| Compound | Case | Functional | Remark | Intensity-weighted harmonic frequency ΣI_iω_i/ΣI_i [cm⁻¹] |
|---|---|---|---|---|
| Si(100)-(2×1):H with one H bonded to each Si of every dimer | band of the Si-H stretch of SiH bonded to three Si (5 modes per cell) at the reacting site before the step Si-H* + MoCl5 → Si-MoCl4* + HCl, 1.2 nm² cell | DFT-PBEsol | - | 2097 |
| α-cristobalite SiO2(101) with a single-silanol density of 4.9 nm⁻² | band of the Si-O stretch of OH bonded to Si (mixed with the bend of OH bonded to Si; motion of the slab's own bonds; 4 modes per cell) at the reacting site before the step O-H* + Hf(MeCp)2Me(OMe) → O-Hf(MeCp)2(OMe)* + CH4, 1.6 nm² cell | rev-vdW-DF2 | such values missed their lab check in r2SCAN+rVV10 | 893 |